* non-crystalline InGaZnO4, Zn atom (bonded to 4 O; 3.16 Å from the defect) at interstitial H (charge -1; as a hydroxyl; nearest metals Zn at 2.4 Å, Ga at 2.5 Å, Ga at 2.5 Å, In at 2.7 Å and Zn at 3.2 Å): DFT-r2SCAN (remark: not checked against measurements; a learned potential made the glass; metals trap two of the electrons, and in HSE06 such forms are almost never as stable as charge +1; includes a lasting rearrangement of the glass; without the cell's charged background, about 0.2 eV higher per unit of positive charge; with the core hole its sign may differ) initial-state Zn 1s binding-energy shift (relative to its element's mean in the defect-free film) 0.08 eV, initial-state Zn 1s binding-energy shift (relative to the same atom without the defect) 0.30 eV